Ru(0001) with a terrace Cl coverage of 1.0 nm⁻², etch step *RuOCl + *Cl → RuOCl2(g) (the Ru is an adatom, and takes Cl from the terrace), 1.01 nm² cell
functional: rev-vdW-DF2//r2SCAN+rVV10
remark: not checked against measurements; a higher saddle may lie on the way; its electronic state is in doubt
energy barrier: 1.38 eV
activation energy of the reverse reaction, measured from the adsorbed products: 0.53 eV

otherwise clean Si(001)-2×1 with an in-plane strain of +3.0%, reaction H* + H* → H2(g) (recombinative desorption) at the two atoms of one dimer (Si-H and Si-H), 2.51 nm² cell
functional: RPBE//r2SCAN+rVV10
remark: r2SCAN+rVV10 missed its lab check on barriers
activation energy E_a: 2.33 eV
reverse reaction barrier relative to the adsorbed product state: 0.55 eV

HfOF2 (amorphous), ligand transfer F* + Hhfac → hfac* + HF, which hands hfac to a top Hf atom (originally bonded to 6 F), 1.39 nm² cell
functional: rev-vdW-DF2//r2SCAN+rVV10
remark: r2SCAN+rVV10 missed its lab check on barriers; a higher saddle may lie on the way; one site of one small amorphous model; the barrier may be largely the molecule's release from another site
activation energy E_a, referenced to the adsorbed state: 1.34 eV
transition-state energy relative to the separated reactants: -0.08 eV
activation energy of the reverse reaction, measured from the adsorbed products: 0.24 eV
overall barrier including desorption (largest rise from any state to a later one): 1.52 eV

YF3(010) slab, ligand transfer F* + SiCl2(CH3)2 → Cl* + SiFCl(CH3)2, which hands Cl to a top Y atom (originally bonded to 8 F), 1.66 nm² cell
functional: r2SCAN+rVV10
remark: this method missed its lab check on barriers; a higher saddle may lie on the way; the saddle covers only a later part of the step
activation energy E_a, referenced to the adsorbed state: 0.58 eV
transition-state energy relative to the separated reactants: -0.02 eV
overall barrier including desorption (largest rise from any state to a later one): 0.76 eV

hydrogen-passivated Si0.5Ge0.5(100)-2×1 surface with a single H bonded to every dimer atom, etch step (*Ge)SiH3 → *GeH + SiH2(g) (SiH2 leaving; once the site has reacted with 2 H2), at the Si that starts bonded to H at 1.48, H at 1.48, H at 1.49 and Ge at 2.39 Å, whose 1.48 Å bond breaks, whose 2.39 Å bond breaks, 1.22 nm² cell
functional: HSE06-D3(BJ)//r2SCAN+rVV10 with a CCSD(T) cluster correction
remark: r2SCAN+rVV10 missed its lab check on barriers; a lower path may exist; may include the relief of strain in an etched pit; no saddle was found; one random arrangement of the alloy
reaction barrier: 2.80 eV

MgSiO3 in the amorphous state, reaction Si-O + H2O → Si-OH + H-O of one molecule with one Si-O bond, mean over 3 typical bonds
functional: r2SCAN on r2SCAN+rVV10 geometries
remark: barely checked against measurements; a learned potential made the glass; probably about 0.2 eV too low, to judge by coupled cluster on molecules; the search is unsure in glasses with a metal; at some sites the attacked bond doesn't fully break; includes the molecule's move from another atom, where it may react more easily
activation energy E_a from the lowest-energy pre-reaction state at the bond: 1.96 eV

amorphous Al2O3 with 7.2 OH per nm², reaction GaCl3 → GaCl2* + Cl*, 1.11 nm² cell
functional: ωB97M-V//r2SCAN+rVV10
remark: r2SCAN+rVV10 missed its lab check on barriers; a higher saddle may lie on the way; includes a surface proton's move; one patch of a glass that a learned potential made; other bonds change too; the slab has a lower form
activation energy E_a referenced to the adsorbed state: 0.39 eV

hydroxylated m-HfO2(-111) (2.3 terminal OH nm⁻², 2.3 bridging OH nm⁻²), reaction O-H* + SiCl4 → O-SiCl3* + HCl (first ligand exchange), 1.31 nm² cell
functional: HSE06-D3(BJ)//r2SCAN+rVV10
remark: r2SCAN+rVV10 missed its lab check on barriers; a higher saddle may lie on the way; no saddle was found
activation energy from the start of the reaction path: 1.52 eV

α-cristobalite SiO2(101) with 4.9 single silanols per nm², reaction O-Si(nPr)(OMe)2* + H2O → O-Si(OH)(OMe)2* + C3H8 (co-reactant's ligand exchange; following O-H* + Si(nPr)(OMe)3 → O-Si(nPr)(OMe)2* + MeOH; the grafted Si is bonded to one O of the surface), 1.63 nm² cell
functional: rev-vdW-DF2//r2SCAN+rVV10
remark: r2SCAN+rVV10 missed its lab check on barriers; a higher saddle may lie on the way
E_a (relative to the adsorbed state): 2.28 eV
transition-state energy relative to the separated reactants: 1.71 eV
reverse reaction barrier relative to the adsorbed product state: 2.94 eV

bare Co(0001) slab, reaction WF6 → WF5* + F*, 0.84 nm² cell
functional: optB88-vdW//r2SCAN+rVV10
remark: r2SCAN+rVV10 missed its lab check on barriers; a higher saddle may lie on the way
activation energy E_a referenced to the adsorbed state: 0.03 eV
transition-state energy relative to the separated reactants: -0.28 eV

β-Si3N4(0001) with 6.0 Si-H and 6.0 NH per nm², reaction Si-H* + HfCl4 → Si-Cl* + HfHCl3, 1.50 nm² cell
functional: HSE06-D3(BJ)//r2SCAN+rVV10
remark: r2SCAN+rVV10 missed its lab check on barriers
activation energy E_a referenced to the adsorbed state: 1.53 eV
transition-state energy relative to the separated reactants: 0.64 eV

AlOF (amorphous), ligand transfer F* + Sn(acac)2 → acac* + SnF(acac), which hands acac to a top Al atom (originally bonded to 4 F and 2 O), 1.39 nm² cell
functional: ωB97M-V//r2SCAN+rVV10
remark: r2SCAN+rVV10 missed its lab check on barriers; a lower path may exist; crowded by its periodic images; one site of one small amorphous model; the saddle covers only part of the step; the saddle may be that of another motion; the starting site has a lower form
activation energy E_a, referenced to the adsorbed state: 2.15 eV
transition-state energy relative to the separated reactants: 0.13 eV
reverse reaction barrier with an intermediate as the initial state: 0.41 eV

H-covered 4H-SiC(000-1) with bilayer steps, apart from the reacting sites, reaction C3H8(g) → CH(CH3)2* + H* (dissociative adsorption) at two neighbouring atoms of a step's edge (bare Si and bare Si), 2.62 nm² cell
functional: r2SCAN+rVV10
remark: this method missed its lab check on barriers; a spin crossing wasn't calculated; a structure isn't fully relaxed
E_a (relative to the adsorbed state): 1.00 eV
energetic span of the reaction path (largest rise from any state to a later one): 1.00 eV

clean Si(001)-2×1 at an in-plane strain of +1.5%, reaction P (adatom) + Si (top layer) → P (top layer) + Si (adatom) (an adatom's exchange into the top layer), 2.44 nm² cell
functional: rev-vdW-DF2//r2SCAN+rVV10
remark: not checked against measurements; a bare dimer is flat rather than buckled in some state; on this stretched face a flat dimer may be lower
activation energy E_a: 0.84 eV
barrier for the reverse reaction: 0.28 eV

clean (100)-oriented TiN surface, reaction Ru(dmbd)(CO)3 → Ru(dmbd)(CO)2* + CO* (Ru(dmbd)(CO)3 = tricarbonyl(2,3-dimethylbutadiene)ruthenium) at a full inhibitor layer of butanal (bound by butanal → C4H7O* + ½ H2; 5.6 per nm²), less one molecule per cell,, 1.78 nm² cell
functional: r2SCAN+rVV10
remark: not checked against measurements; a higher saddle may lie on the way; a spectator ligand has slipped on or left its metal; from a constrained structure, not a true saddle; its electronic state is in doubt
activation energy E_a referenced to the adsorbed state: 2.03 eV

clean Si(001)-2×1, reaction SiH3CH3(g) → SiH2CH3* + H* (dissociative adsorption; SiH2CH3 goes to the Sb atom and H to the Si atom) at the two atoms of one dimer (bare Si and bare Sb), 2.36 nm² cell
functional: HSE06-D3(BJ)//r2SCAN+rVV10
remark: r2SCAN+rVV10 missed its lab check on barriers; its electronic state is in doubt
E_a (relative to the adsorbed state): 0.73 eV
transition-state energy relative to the separated reactants: 0.24 eV
barrier for the reverse reaction: 1.25 eV
energetic span of the reaction path (largest rise from any state to a later one): 0.73 eV

hydroxylated monoclinic ZrO2(001), with 7.5 bridging OH per nm², reaction O-H* + O-HfCl3* → (O)2HfCl2* + HCl (later ligand exchange; following O-H* + HfCl4 → O-HfCl3* + HCl; the grafted Hf is bonded to two O and one OH of the surface), 1.07 nm² cell
functional: rev-vdW-DF2//r2SCAN+rVV10
remark: r2SCAN+rVV10 missed its lab check on barriers; a lower path may exist; the saddle may be that of another motion
activation energy E_a: 1.81 eV
reverse reaction barrier relative to the adsorbed product state: 0.12 eV
overall energy barrier including desorption (largest rise from any state to a later one): 2.10 eV

bare Mo(110), reaction MoCl5 → MoCl5* (between the inhibitors) at a full inhibitor layer of butylamine (bound by BuNH2 → C4H10N* + ½ H2; 5.9 per nm²), 1.54 nm² cell
functional: rev-vdW-DF2//r2SCAN+rVV10
remark: not checked against measurements; the adsorbed precursor is ionized, so this holds only at about one per cell; the inhibitors move aside, over an unknown barrier; the top may be a constrained point on the way into the layer
activation energy E_a referenced to the adsorbed state: 2.38 eV

W(110) with a terrace Br coverage of 0.9 nm⁻², etch step *W + *Br → WBr(g) (the W is an adatom, and takes Br from the terrace), 1.13 nm² cell
functional: r2SCAN+rVV10
remark: not checked against measurements; a higher saddle may lie on the way
energy barrier: 0.48 eV
activation energy of the reverse reaction, measured from the adsorbed products: 0.12 eV

Ge(100)-(2×1)-H with singly H-terminated dimer atoms, reaction Ge-H* + SiMe3(NMe2) → Ge-SiMe3* + HNMe2 (ligand exchange on a hydrogen-ended surface), 1.28 nm² cell
functional: rev-vdW-DF2//r2SCAN+rVV10
remark: not checked against measurements
E_a (relative to the adsorbed state): 0.73 eV
transition-state energy relative to the separated reactants: 0.29 eV
reverse reaction barrier relative to the adsorbed product state: 0.71 eV
overall energy barrier including desorption (largest rise from any state to a later one): 0.73 eV

bare surface of amorphous InGaZnO4, reaction H2O → OH* + H* (dissociative adsorption), 1.16 nm² cell
functional: rev-vdW-DF2//r2SCAN+rVV10
remark: r2SCAN+rVV10 missed its lab check on barriers; one patch of a glass that a learned potential made
forward barrier from the adsorbed state: 0.07 eV
transition-state energy relative to the separated reactants: -1.21 eV
activation energy of the backward reaction: 0.05 eV

amorphous SiBCN with 8% H (modelled as Si28B24N54C8H10), reaction Si-C + H2 → Si-H + H-C of one molecule with one Si-C bond, at the bond with the lowest transition state found
functional: rev-vdW-DF2 on r2SCAN+rVV10 geometries
remark: barely checked against measurements; the glass is a bond-switching model; this glass's gap and easiest reactions may be those of defects; probably about 0.2 eV too low, to judge by coupled cluster on molecules; the attacked bond doesn't fully break
activation energy E_a from the lowest-energy pre-reaction state at the bond: 1.01 eV

hydroxylated anatase TiO2(001) with 4.7 terminal OH/nm², reaction O-Ti(NMe2)3* + H2O → O-Ti(NMe2)2(OH)* + HNMe2 (co-reactant's ligand exchange; following O-H* + Ti(NMe2)4 → O-Ti(NMe2)3* + HNMe2; the grafted Ti is bonded to one O of the surface), 1.28 nm² cell
functional: rev-vdW-DF2//r2SCAN+rVV10
remark: r2SCAN+rVV10 missed its lab check on barriers; a barrierless path may exist; a higher saddle may lie on the way; a lower path may exist
E_a (relative to the adsorbed state): 0.83 eV
transition-state energy relative to the separated reactants: 0.20 eV
reverse reaction barrier relative to the adsorbed product state: 0.85 eV

H-covered AlN(0001) surface, reaction SiH4(g) + H* → SiH3* + H2(g) (exchange with a surface group; the molecule's H atom bonds to the surface group's H atom, and the rest of the molecule stays on the surface) at a surface Al atom, H on three top atoms in four, 1.00 nm² cell
functional: r2SCAN+rVV10
remark: not checked against measurements
E_a (relative to the adsorbed state): 1.11 eV
transition-state energy relative to the separated reactants: 0.20 eV
reverse reaction barrier relative to the adsorbed product state: 1.01 eV